Simulation summary

crystal & symmetry & system & method & remark & result \\
\hline
Mg2CuAl intermetallic & P4mm & - & MACE-MPA-0 (machine-learned potential) & - & formation energy -0.07 eV per atom \\
MgSc2Hf intermetallic & P4/mmm & - & r2SCAN+SOC & - & density of states within about 0.2 eV of the Fermi level 0.905 states/eV per atom; mean Fermi velocity 2.422 10⁵ m/s \\
Sr2Mn2OSe2F2 & I4/mmm & bismuth replacing selenium (Bi_Se), 1 in 8 & HSE & doubtful & net spin moment of the cell 0.000 μB; largest spin moment on one atom 4.462 μB \\
Ru2CoNi2Al3 intermetallic & R3m & neutral missing cobalt atom (v_Co), 32-atom cell & r²SCAN & - & mean outward shift of the defect site's first shell of neighbours -0.010 Å; largest shift of a host atom 0.021 Å \\
NiBiTe & Pmn21 & Cu substituting for Ni, 1 in 8 & GGA-PBEsol & - & substitution energy 0.52 eV \\
potassium lead tungsten oxide K2PbW2O8 & R-3m & - & PET-MAD-S 1.6 (machine-learned potential) & - & elastic constant C44 6.71 GPa; highest zone-centre vibration of the computed cell 944.0 cm⁻¹; Poisson's ratio (Hill average) 0.364; longitudinal speed of sound in a polycrystal 3.165 km/s; transverse speed of sound in a polycrystal 1.462 km/s; elastic Debye temperature 191.6 K \\
Ba9In4 intermetallic & I4/m & (101)-oriented surface, 16.2 Å film & r2SCAN+SOC & doubtful: it includes the strain energy of another functional's geometry & surface energy 0.38 J/m² \\
Co7Cu3 & Amm2 & - & GGA-PBEsol & - & formation energy 0.09 eV per atom \\
titanium gallium oxide Ti3GaO & Cmcm & (110)-oriented surface, 11.8 Å film & r²SCAN & - & work function 3.57 eV \\
Si8CGe7 & Cm & neutral Si vacancy (site 5 of 6), 32-atom cell & r²SCAN & - & largest shift of a host atom 0.380 Å \\
Hf4CN3 & P-3m1 & (10-10)-oriented surface, 13.6 Å film & MGGAC & - & work function 3.62 eV \\
palladium germanide Pd3Ge4 & R-3m & cadmium replacing palladium (Cd_Pd) (next to 7 Ge and 1 Pd), 1 in 12 & GGA-PBEsol & - & substitution energy 1.71 eV \\
Ta7Nb9 intermetallic & Pm-3m & neutral missing niobium atom (v_Nb) (next to 1 Nb and 7 Ta), 32-atom cell & r²SCAN & - & mean outward shift of the defect site's first shell of neighbours -0.142 Å; largest shift of a host atom 0.148 Å \\
K2TlPO4 & I-42m & - & MN12-SX & - & calculated band gap 4.55 eV \\
TiV2 intermetallic & I4/mmm & (110)-oriented surface, 8.6 Å film & GGA-PBEsol & - & work function 4.69 eV \\
Rh2Pd7 intermetallic & P-31m & (10-10)-oriented surface, 12.3 Å film & HSE & doubtful: it includes the strain energy of another functional's geometry & surface energy 1.74 J/m² \\